Calculated properties

formula & case & functional & remark & oxygen-carbon distance in the activated complex (bond being broken) [Å] & transition-state imaginary-mode wavenumber with immobile slab atoms, sign dropped [cm⁻¹] & transition-state net Bader charge of the adsorbate [e] & ZPE(TS) − ZPE(reactant state) [eV] \\
\hline
dissociation of adsorbed COOH into adsorbed COH and O on Mo(111) & - & rev-vdW-DF2 & - & 1.74 & 514 & -1.54 & -0.08 \\
reaction CO2* → CO* + O* on Si-terminated CoSi2(111) precovered with 3.6 CO per nm² & 1.12 nm² cell & rev-vdW-DF2 & - & 1.84 & 27 & -1.49 & -0.06 \\
dissociation of adsorbed CH2ICHO into adsorbed CH2ICH and O on Ru(0001) & - & rev-vdW-DF2 & further bonds break past the saddle & 1.97 & 362 & -0.80 & -0.06 \\
reaction CO2* → CO* + O* on Al/Ni-terminated NiAl(110) precovered with 4.3 CO per nm² & 0.94 nm² cell & rev-vdW-DF2 & the saddle is mainly another motion than the bond's breaking & 1.38 & 101 & -1.12 & -0.01 \\
dissociation of adsorbed HCOOH into adsorbed CHOH and O on Ir(111) & - & rev-vdW-DF2 & - & 2.01 & 332 & -0.52 & -0.04 \\
dissociation of adsorbed CFO into adsorbed CF and O on Co(0001) & - & rev-vdW-DF2 & - & 1.77 & 512 & -1.04 & -0.06 \\
dissociation of adsorbed OCHNCHO into adsorbed CHNCHO and O on Cu(111) & - & rev-vdW-DF2 & - & 2.03 & 238 & -1.27 & -0.11 \\
dissociation of adsorbed CFO into adsorbed CF and O on Rh(111) & - & rev-vdW-DF2 & - & 1.86 & 547 & -0.76 & -0.07 \\
surface decomposition of CFCCHC(CF2)O* to CF2CCHCCF* + O* on the Al termination of θ-CuAl2(001) & - & rev-vdW-DF2 & - & 1.96 & 387 & -3.43 & -0.09 \\